Am3NaI8 (R-3m); r²SCAN+rVV10; PDOS(E_F) of americium 6d orbitals per eV per atom of Am 0.052; PDOS(E_F) of americium 5f orbitals per eV per atom of Am 2.74; PDOS(E_F) of iodine 5p orbitals per eV per atom of I 0.12
In4MgCa5 (P4/mmm); r²SCAN; PDOS(E_F) of calcium 3d orbitals per eV per atom of Ca 0.39; PDOS(E_F) of indium 5s orbitals per eV per atom of In 0.044; PDOS(E_F) of indium 5p orbitals per eV per atom of In 0.51
Cu6ZnAl2 (C2/c); r²SCAN; PDOS(E_F) of copper 3d orbitals per eV per atom of Cu 0.065; PDOS(E_F) of zinc 3d orbitals per eV per atom of Zn 0.007; PDOS(E_F) of aluminum 3p orbitals per eV per atom of Al 0.30
Ti2Sc2N3 (C2/m); r²SCAN; PDOS(E_F) of scandium 3d orbitals per eV per atom of Sc 0.37; PDOS(E_F) of titanium 3d orbitals per eV per atom of Ti 0.84; PDOS(E_F) of nitrogen 2p orbitals per eV per atom of N 0.049
CuNiCa4 (C2/c); r²SCAN; PDOS(E_F) of calcium 3d orbitals per eV per atom of Ca 0.43; PDOS(E_F) of nickel 3d orbitals per eV per atom of Ni 0.28; PDOS(E_F) of copper 3d orbitals per eV per atom of Cu 0.037
Zr6Sb2P (P-62m); r²SCAN; PDOS(E_F) of zirconium 4d orbitals per eV per atom of Zr 1.16; PDOS(E_F) of antimony 5s orbitals per eV per atom of Sb 0.012; PDOS(E_F) of antimony 5p orbitals per eV per atom of Sb 0.12; PDOS(E_F) of phosphorus 3p orbitals per eV per atom of P 0.15
AuFe4Nb (F-43m); r²SCAN; PDOS(E_F) of niobium 4d orbitals per eV per atom of Nb 1.10; PDOS(E_F) of iron 3d orbitals per eV per atom of Fe 0.93; PDOS(E_F) of gold 5d orbitals per eV per atom of Au 0.16
Ag2CuMg (Fm-3m); r²SCAN; PDOS(E_F) of copper 3d orbitals per eV per atom of Cu 0.079; PDOS(E_F) of silver 4d orbitals per eV per atom of Ag 0.035